Calculated properties

At the r2SCAN level, the Mn-Fe compound MnFe2 in No. 12 shows an E_form of 0.07 eV per atom.
At the HSE06 level, Cs3LaBi2S6 (cesium lanthanum bismuth sulfide) in No. 12 shows a calculated minimum direct band gap of 2.86 eV, a calculated electronic band gap E_g with SOC included of 2.25 eV and a calculated minimum direct band gap with spin-orbit coupling of 2.25 eV.